DFT results

## m-zirconia, F–Y complex (FO–YZr), charge -1, spin 1/2, on the O site with 3 Zr at a mean 2.09 Å, about C1 symmetry, nucleus: Zr with 7 O at 2.05 to 2.29 Å, 5.71 Å from the atom with the most spin
DD-PBE0 on HSE06 geometries results
remark: hardly checked against measurements for such a metal; much of the isotropic part may be the PAW potential's error; the isotropic part is numerically unsure by about 3 MHz; the orbital term is left out, and may be large; the isotropic part lacks core polarization
isotropic ⁹¹Zr hyperfine coupling a: -7.29 MHz

## ordered Hf0.5Zr0.5O2 [Pc], F–Sc complex (FO–ScHf), polar orthorhombic phase, Hf and Zr in alternate (001) planes, charge -1, spin 1/2, on the O site with 2 Hf and 1 Zr at a mean 2.11 Å, about C1 symmetry, nucleus: Zr with 7 O at 2.06 to 2.26 Å, 3.52 Å from the atom with the most spin
PBEsol on HSE06 geometries results
remark: hardly checked against measurements for such a metal; much of the isotropic part may be the PAW potential's error; the isotropic part is numerically unsure by about 3 MHz; the orbital term is left out, and may be large; the isotropic part lacks core polarization
isotropic ⁹¹Zr hyperfine coupling a: -11.8 MHz